Calculated properties

[r²SCAN+rVV10] Heusler GaVRu2: mass density = 10.14 g/cm^3, cohesive energy Ec = 5.90 eV per atom, total density of states (TDOS) at EF = 0.13 per eV per atom
[r²SCAN+rVV10] Sc2AgPTe2 in No. 160: mass density = 5.43 g/cm^3, cohesive energy Ec = 4.47 eV per atom, total density of states (TDOS) at EF = 0.145 per eV per atom
[our DFT code (r²SCAN)] InSe with 20% GaSe, doped with 10^17 cm⁻³ Cd, grown at 500 °C with anion share 1: log₁₀ of the free-hole density nh in cm⁻³ = 16.92, log₁₀ of the concentration of compensating charges in cm⁻³ = 12.72, chemical-potential supersaturation = 0.0692 eV
[r²SCAN+rVV10] titanium dioxide in No. 137: hole effective mass in the heaviest direction = 2.93 mₑ, splitting between the top two valence bands at the VBM = 0.00 eV, smallest vertical gap to the next band up among states near the conduction band edge = 0.25 eV, closest approach in energy of the top valence band to the next lower band around the VBM = 0.00 eV [experimental value: TiO2 (anatase, I41/amd): hole mass = 0.8 m_e]
[HSE06 defect energies with mass action] Nb-doped WSe2 (10^20.55 cm⁻³) grown at 900 °C with an anion share of 0.5 (remark: in holes, at the solubility limit): base-10 logarithm of the doping limit per cm³ = 20.89
[r²SCAN+rVV10] Ir3LaB2 in No. 191: enthalpy of formation = -0.7 eV per atom
[VASP (PBEsol)] RhIn (B2) under conditions of indium richness 0.6: proportion of {100} facets = 15.1 %, dominant facet fraction = 48.3 %, ⟨Φ⟩ = 4.50 eV
[r²SCAN+rVV10] HfAu2 in I4/mmm: magnetization M = 0.1 Bohr magnetons per atom
[r²SCAN+rVV10] SrBa2Br6 in No. 71: magnetization M = 0.0 Bohr magnetons per atom
[r²SCAN+rVV10] TiHf2HgS6 in No. 148: magnetization M = 0.0 Bohr magnetons per atom
[r²SCAN] Pb2Rh in No. 140: magnetization M = 0.0 Bohr magnetons per atom
[r²SCAN] OsHfP in No. 189: enthalpy of formation = -1.0 eV per atom
[r²SCAN+rVV10] ZnYRbTe3 in No. 160: magnetization M = 0.0 Bohr magnetons per atom
[PBE] Lu4ON3 in No. 221: mass density = 11.82 g/cm^3, E_hull (compound itself excluded from the hull) = 0 meV atom⁻¹, cohesive energy Ec = 6.51 eV per atom, total density of states (TDOS) at EF = 0.15 per eV per atom
[our DFT code (PBEsol)] C: diamond with 1 N, 2 Si and 1 H added, and 4 C removed, in charge state −1, structure 645117: energy relative to the starting structure = -0.11 eV
[r²SCAN] BiCuO2 in R-3m: enthalpy of formation = -0.9 eV per atom